First-principles data

Crystal; Space group; Case; Theory; Remark; Result; measured
beta-As2Te3; -; bismuth atom occupying an arsenic lattice site (BiAs), substitution level 1/14; PET-OMat-S+D3(BJ) (machine-learned potential); -; substitution energy -0.22 eV; -
TiSnS4(001) slab; P21/c; t_film = 9.1 Å; N12; -; electron affinity 4.89 eV; -
Ta2Mo3; P4/mmm; (101) surface, 12.5 Å film; optB88-vdW; doubtful: it includes the strain energy of another functional's geometry; surface energy 3.46 J/m2; -
TiTaMo2; P4mm; neutral interstitial hydrogen atom (H_i), supercell of 32 atoms; HISS; -; density of states within about 0.4 eV of the Fermi level 0.735 states/eV per atom; -
HgSnSe; Cmme; neutral Sn vacancy, 24-atom cell; LDA; -; density of states within about 0.4 eV of the Fermi level 0.287 states/eV per atom; -
wurtzite MgSe; -; -; GGA-PBEsol; -; "calculated widest gap near the Fermi level 2.516 eV; calculated gap between filled and empty levels 2.516 eV"; MgSe (zincblende, F-43m): band gap = 4.0 eV
SrGe2I6; -; isolated sheet; HSE12s; -; electron affinity 3.51 eV; -
MnFe2Al; I4/mmm; silver atom occupying a manganese lattice site (AgMn), substitution level 1/8; GGA-PBEsol; -; substitution energy 2.60 eV; -
Ti3Sb(101) slab; I4/mcm; t_film = 4.6 Å; LDA; doubtful: it includes the strain energy of another functional's geometry; surface energy 1.69 J/m2; -
AlVO4; F-43m; cadmium atom occupying an aluminum lattice site (Cd_Al), substitution level 1/8; HSE06; doubtful: it includes the strain energy of another functional's geometry; substitution energy 8.01 eV; -
TiRu2Pt2Al3(110) slab; P4mm; t_film = 10.9 Å; r²SCAN+SOC; -; density of states within about 0.2 eV of the Fermi level 0.417 states/eV per atom; -
MnPSe4; C2/m; chlorine atom occupying a selenium lattice site (ClSe) (next to 1 Mn and 2 P), substitution level 1/24; rVV10; -; "density of states within about 0.4 eV of the Fermi level 0.374 states/eV per atom; spin polarisation near the Fermi level -1.98 %; net spin moment of the cell 13.44 μB; largest spin moment on one atom 2.658 μB"; -
Ba2MgF6; I4/mmm; -; HSE06; -; volume 15.1 Å³/atom; -
In2PAs; Cm; -; r²SCAN+D3(BJ)-ATM; doubtful: it includes the strain energy of another functional's geometry; formation energy -0.37 eV/atom; -
Sc3RhAl3Si2(10-10) slab; P-62m; t_film = 17.1 Å; r²SCAN+rVV10; -; work function 3.52 eV; -
β-NbPt3; -; cadmium atom occupying a niobium lattice site (CdNb) (site 2 of 2), substitution level 1/8; r²SCAN; -; substitution energy 1.93 eV; -